Simulation summary

According to PBEsol, zinc-blende SiGe [F-43m] has a bulk modulus of 81 GPa.
According to PET-MAD-S 1.6 (machine-learned potential), TaNbRe2 [P2/m] has a bulk modulus of 184 GPa.
At the PET-MAD-S 1.6+D3(BJ) (machine-learned potential) level, ZnCdAsI [#160] shows a bulk modulus of 32 GPa.
According to PET-OMat-S (machine-learned potential), Fe2CO [#166] has a bulk modulus of 104 GPa.
According to PBEsol, TaFeRu2 [#225] has a bulk modulus of 259 GPa.
At the PET-OMat-S (machine-learned potential) level, HfMn2BaO6 [#146] shows a bulk modulus of 110 GPa.
According to MACE-MPA-0 (machine-learned potential), GaBNAs [#156] has a bulk modulus of 94 GPa.
According to PET-OMat-S (machine-learned potential), Sn2Au2CuAg [#63] has a bulk modulus of 85 GPa.
At the LDA level, beta1-trinickel silicide shows a bulk modulus of 265 GPa.
According to SevenNet-0 (machine-learned potential), Ba3BPO3 [P63/mmc] has a bulk modulus of 46 GPa.
At the r2SCAN level, AlScY2N4 [#10] shows a bulk modulus of 190 GPa.
According to SevenNet-l3i5 (machine-learned potential), SrCaHf2O6 [Imm2] has a bulk modulus of 159 GPa.
According to PET-OMAD-S (machine-learned potential), VTaN2 [#187] has a bulk modulus of 311 GPa.
At the PBEsol level, KCs4F5 [#12] shows a bulk modulus of 33 GPa.
At the PBEsol level, Hg2SeTe [#160] shows a bulk modulus of 46 GPa.
At the PET-OMat-S (machine-learned potential) level, TiNbHfN3 [#44] shows a bulk modulus of 267 GPa.